Simulation summary

a-Si3N4 with 4.3 NH2 sites and 4.3 NH sites per nm² of surface, surface N atom (bonded to 2 H and Si, and to B of the adsorbate; 0.9 Å below the adsorbate-free surface's top heavy atom) beside intact adsorbed BF3, adsorbate coverage of 0.86 per nm² by r²SCAN ΔSCF on r²SCAN+rVV10 geometries (remark: its lab check passed, but had no case like this; one small patch, and a learned potential made the glass; the surface is metastable, as it has a lower form) -> N 1s binding energy (referenced to the vacuum level of the adsorbate-free surface, calibrated to one measured line) 404.10 eV, N 1s chemical shift referenced to the substrate's own N 1s line 3.08 eV, N 1s core-level shift excluding final-state screening, relative to the same line of the substrate 2.15 eV, final-state (screening) contribution to the N 1s binding energy shift from the substrate line 0.93 eV
non-crystalline Ta2O5 with 4.7 surface OH groups per square nanometer, H2 adsorbed on a full inhibitor layer of butylphosphonic acid (bound by BuPO3H2 + OH* → PC4H10O3* + H2O; 4.7 per nm²), surface cell area 1.27 nm², p = 10 Pa by transition-state theory on ωB97M-V//r²SCAN+rVV10 (remark: r2SCAN+rVV10 missed its lab check on layers' densities and losses; one patch of a glass that a learned potential made; the reference surface relaxed to a lower form; the slab has a lower form) -> log10 of the equilibrium fractional coverage of the molecular (non-dissociated) precursor state at 250 °C, ignoring its reactions -7.3
amorphous In-Ga-Zn-O (In:Ga:Zn = 5:1:6), O atom (bonded to 2 In and 2 Zn at 1.92 to 2.29 Å), undefected host, quenched structure no. 3 by DFT-r2SCAN (remark: such values missed their lab check; a learned potential made the glass) -> electric quadrupole coupling constant C_Q of the O-17 nucleus -1.68 MHz, electric field gradient asymmetry parameter 0.83
atomic chlorine overlayer on the platinum (111) surface, slab area 1.29 × 10⁻¹⁴ cm² per cell by optB88-vdW//rev-vdW-DF2 -> average formation energy per adsorbate at a coverage of 0.8 nm⁻², relative to gas-phase Cl2 -1.43 eV, average formation energy per adsorbate at a coverage of 3.1 nm⁻², relative to gas-phase Cl2 -1.34 eV, average formation energy per adsorbate at a coverage of 4.7 nm⁻², relative to gas-phase Cl2 -1.33 eV, average formation energy per adsorbate at a coverage of 6.2 nm⁻², relative to gas-phase Cl2 -1.30 eV, average formation energy per adsorbate at a coverage of 7.8 nm⁻², relative to gas-phase Cl2 -1.22 eV, average formation energy per adsorbate at a coverage of 9.3 nm⁻², relative to gas-phase Cl2 -1.13 eV
gaseous (CH3)2CHNCH by ωB97M-V//ωB97X-D3(BJ) (remark: not checked against measurements) -> electron affinity E(optimized neutral) − E(optimized anion) 0.66 eV
alpha-aluminum oxide [R-3c, #167], point defect Fe_i by G0W0@r²SCAN + r²SCAN relaxation energies (remark: a lower state may be missing; less sure for a partly filled d or f shell; an unsure finite-size correction; the host's gap may be too narrow; not converged with the cell's size; not checked against measurements) -> (+2/+3) defect level above the top of the valence band 2.83 eV
polar orthorhombic (Pca21) HfO2 with Lu on 3.12% of the cation sites and Nb on 3.12% of the cation sites, fully relaxed at zero stress, one Hf30LuNbO64 special quasirandom structure, uniform switching path that exchanges the polar and spacer layers by DFT-PBEsol (remark: the same calculation in r2SCAN+rVV10 missed its lab check; another path to the same state is lower; real films switch at far lower fields) -> intrinsic coercive field from the maximum slope of the switching path, forward 15.6 MV/cm, intrinsic coercive field for backward switching, from the steepest slope of the energy path 15.8 MV/cm
interstitial Ir in amorphous SiO2, charge q = +2, E_F − E_VBM = E_g/2, mean of the per-cell minimum-energy sites by r²SCAN+rVV10 on r²SCAN geometries (remark: not checked against measurements; a learned potential made the glass) -> insertion energy relative to bulk Ir 7.53 eV, solution energy referenced to the isolated Ir atom -0.04 eV
clean silicon (001) 2×1 surface under an equibiaxial in-plane strain of −3.0%, reaction SiH2Cl2(g) → SiH2Cl* + Cl* (dissociative adsorption; the two halves go to the two atoms of one dimer) at whichever two nearby dimer atoms give the lowest path (bare Si and bare Si), slab model with a 2.22 nm² lateral cell by RPBE//r²SCAN+rVV10 (remark: not checked against measurements) -> pre-reaction adsorption energy, negative when bound 0.11 eV, ΔE_rxn from the separated reactants to the product -1.43 eV
gaseous WCl5(NHMe), name: pentachloro(methylamido)tungsten by ωB97M-V//ωB97X-D3(BJ) (remark: the ion is at best metastable) -> energy of the optimised cation relative to the vertically ionised molecule -1.03 eV
B-niobium(V) oxide, point defect C_Nb by DFT-r2SCAN (remark: the spin is unsure) -> unpaired electron count at charge +3 2, unpaired electron count at charge -1 0.0, C local moment for q = +3 (PAW sphere) 0.00 Bohr magnetons
O on S's site in free-standing monolayer GaS by r²SCAN+rVV10 (remark: not checked against measurements) -> formation energy in the neutral charge state with gas-phase O2 and α-S as references -1.39 eV